{"compound": "pristine TiC(100)", "system": "ordered monolayer of the thiol C6H6S (R-SH → RS* + ½ H2, R = phenyl), 2-molecule cell, 4.29 molecules/nm²", "method": "rev-vdW-DF2", "average number of bonds formed with the substrate [per molecule]": 2.5, "average distance from the adsorbate's S to the surface Ti atoms it is bonded to [Å]": 2.57, "bond length between the molecule's anchoring S atom and the substrate C [Å]": 1.81}
{"compound": "pristine (110) facet of Ta", "system": "ordered monolayer of the alkyne C8H6 (R-C≡CH → RCC* + ½ H2, R = phenyl), 2-molecule cell, 4.35 molecules/nm²", "method": "rev-vdW-DF2", "average number of bonds formed with the substrate [per molecule]": 6, "average distance from the adsorbate's C to the surface Ta atoms it is bonded to [Å]": 2.24}
{"compound": "bare Ir(111)", "system": "ordered monolayer of the carboxylic acid C13H10O2 (R-COOH → RCOO* + ½ H2, R = biphenyl-4-yl), 5.24 molecules per nm², 2 per cell", "method": "rev-vdW-DF2", "average number of bonds formed with the substrate [per molecule]": 2, "average distance from the adsorbate's O to the surface Ir atoms it is bonded to [Å]": 2.11}
{"compound": "clean rutile TiO2(110) slab", "system": "ordered monolayer of the phosphonic acid C2H7O3P (R-PO(OH)2 → RPO3H* + H*, R = ethyl, H* on a surface anion), 2-molecule cell, 5.23 molecules/nm²", "method": "rev-vdW-DF2", "remark": "sensitive to the slab's thickness; not every molecule is bonded to the surface; a proton has passed between the heads, so the equation gives their average form", "average number of bonds formed with the substrate [per molecule]": 1, "average distance from the adsorbate's O to the surface Ti atoms it is bonded to [Å]": 1.95}
{"compound": "pristine (0001) facet of Ru", "system": "ordered monolayer of C6H6O (R-OH → RO* + ½ H2, R = phenyl), 2-molecule cell, 4.54 molecules/nm²", "method": "rev-vdW-DF2", "average number of bonds formed with the substrate [per molecule]": 3, "average distance from the adsorbate's O to the surface Ru atoms it is bonded to [Å]": 2.19, "average distance from the adsorbate's C to the surface Ru atoms it is bonded to [Å]": 2.35}
{"compound": "pristine (111) facet of Ni", "system": "ordered monolayer of C6H6O (R-OH → RO* + ½ H2, R = phenyl), 2-molecule cell, 3.85 molecules/nm²", "method": "rev-vdW-DF2", "remark": "a ring has leant over, and binds through its carbons", "average number of bonds formed with the substrate [per molecule]": 5, "average distance from the adsorbate's O to the surface Ni atoms it is bonded to [Å]": 2.00, "average distance from the adsorbate's C to the surface Ni atoms it is bonded to [Å]": 2.09}
{"compound": "bare RuAl(110)", "system": "ordered monolayer of the thiol C7H8S (R-SH → RS* + ½ H2, R = benzyl), 3.19 molecules per nm², 2 per cell", "method": "rev-vdW-DF2", "remark": "r2SCAN+rVV10's magnetism here may be an artefact; a ring has leant over, and binds through its carbons", "average number of bonds formed with the substrate [per molecule]": 5, "average distance from the adsorbate's C to the surface Ru atoms it is bonded to [Å]": 2.36, "average distance from the adsorbate's S to the surface Ru atoms it is bonded to [Å]": 2.33, "bond length between the molecule's anchoring S atom and the substrate Al [Å]": 2.62}
{"compound": "pristine (111) facet of Au", "system": "ordered monolayer of the phosphonic acid C6H7O3P (R-PO(OH)2 → RPO3* + H2, R = phenyl), 2-molecule cell, 4.58 molecules/nm²", "method": "rev-vdW-DF2", "remark": "without the herringbone reconstruction", "average number of bonds formed with the substrate [per molecule]": 3, "average distance from the adsorbate's O to the surface Au atoms it is bonded to [Å]": 2.14}
{"compound": "pristine AlN(10-10)", "system": "ordered monolayer of the thiol C7H8S (R-SH → RS* + H*, R = benzyl, H* on a surface anion), 1-molecule cell, 3.24 molecules/nm²", "method": "rev-vdW-DF2", "average number of bonds formed with the substrate [per molecule]": 2, "average distance from the adsorbate's S to the surface Al atoms it is bonded to [Å]": 2.46}
{"compound": "bare WC(0001), ending in W", "system": "ordered monolayer of the phosphonic acid C6H7O3P (R-PO(OH)2 → RPO3H* + ½ H2, R = phenyl), 2-molecule cell, 3.9 molecules/nm²", "method": "rev-vdW-DF2", "average number of bonds formed with the substrate [per molecule]": 3, "average distance from the adsorbate's O to the surface W atoms it is bonded to [Å]": 2.25}
{"compound": "Al2O3(1-102) (α phase, clean surface)", "system": "ordered monolayer of the carboxylic acid C7H6O2 (R-COOH → RCOO* + H*, R = phenyl, H* on a surface anion), 2-molecule cell, 2.74 molecules/nm²", "method": "rev-vdW-DF2", "average number of bonds formed with the substrate [per molecule]": 2, "average distance from the adsorbate's O to the surface Al atoms it is bonded to [Å]": 1.91}